First-principles data

We ran PET-OMat-S (machine-learned potential) on ordered Mg0.5Cd0.5CN2 (space group R-3m) ((1,1) superlattice) and found that its shear modulus (Hill average) is 30.28 GPa, its Young's modulus (Hill average) is 81.93 GPa, its elastic constant C11 is 121.8 GPa, its elastic constant C12 is 52.10 GPa, its elastic constant C13 is 67.49 GPa and its elastic constant C33 is 286.2 GPa. When SnCuPdSc (space group F-43m) is calculated with PBEsol, the density of states within about 0.2 eV of the Fermi level is 0.367 states/eV per atom, the mean Fermi velocity is 5.346 10⁵ m/s, the shear modulus (Hill average) is 32.29 GPa, the Young's modulus (Hill average) is 89.34 GPa, the elastic constant C11 is 140.8 GPa and the elastic constant C12 is 121.1 GPa. We ran LDA on ordered Cd0.75Zn0.25Se (space group P-43m) (under an applied pressure of 10 GPa) (remark: doubtful) and found that its mean electronic relative permittivity is 8.534 and its long-wavelength refractive index (mean over directions) is 2.921. We ran PBEsol on Al2ZnHf (space group I4/mmm) and found that its resistivity times mean free path, ρλ (mean over directions) is 9.831 10⁻¹⁶ Ω m², its resistivity times mean free path, ρλ (in the basal plane) is 9.858 10⁻¹⁶ Ω m², its resistivity times mean free path, ρλ (along c) is 9.775 10⁻¹⁶ Ω m² and its Poisson's ratio (Hill average) is 0.264. When Al3BAs4 (space group R3m) is calculated with HSE06, the formation energy is -0.32 eV/atom. When PbSn3S3Se (space group Cm) is calculated with PET-OMat-S (machine-learned potential), the shear modulus (Hill average) is 15.24 GPa, the Young's modulus (Hill average) is 39.81 GPa, the highest zone-centre vibration of the computed cell is 205.9 cm⁻¹, the Poisson's ratio (Hill average) is 0.306, the longitudinal speed of sound in a polycrystal is 3.068 km/s and the transverse speed of sound in a polycrystal is 1.622 km/s. When Cd2Al3ZnCa3 (space group P-62m) is calculated with TM (remark: doubtful: it includes the strain energy of another functional's geometry), the formation energy is -0.21 eV/atom. We ran PET-OMAD-S (machine-learned potential) on Al7P2As5 (space group R3m) and found that its formation energy is -0.46 eV/atom. We ran r2SCAN on Hf2PdAu3 (space group P4mm) and found that its density of states within about 0.2 eV of the Fermi level is 0.248 states/eV per atom, its Drude plasma energy (mean over directions) is 3.459 eV, its Drude plasma energy (in the basal plane) is 4.149 eV, its Drude plasma energy (along c) is 1.211 eV, its resistivity times mean free path, ρλ (mean over directions) is 25.31 10⁻¹⁶ Ω m² and its resistivity times mean free path, ρλ (in the basal plane) is 17.65 10⁻¹⁶ Ω m². When ReMoS3Se (space group P3m1) is calculated with HSE06+D3(BJ), the formation energy is -0.68 eV/atom. We ran PBEsol on Ta2MoCB2 (space group Pm) and found that its bulk modulus is 282 GPa. When PtTa (space group R-3m) is calculated with r2SCAN, the resistivity times mean free path, ρλ (in the basal plane) is 5.930 10⁻¹⁶ Ω m², the resistivity times mean free path, ρλ (along c) is 15.32 10⁻¹⁶ Ω m² and the energy relative to the P4/mmm structure is 330.2 meV/atom. We ran r2SCANh on FeLaCa2O6 (space group Fm-3m) (remark: not the ground state) and found that its magnetic moment is 0.30 μB/atom. We ran HISS on BiCu2Ca2As (space group P-6m2) (remark: doubtful) and found that its calculated smallest direct gap is 0.435 eV. When RbCaAt3 (space group P63/mmc) is calculated with r2SCAN+D3(BJ)-ATM, the calculated smallest direct gap is 3.039 eV. We ran PBEsol on YLuO3 (space group Pnma) (+4.5% biaxial strain in the (001) plane) (remark: without LO-TO splitting) and found that its highest zone-center phonon is 613 cm-1.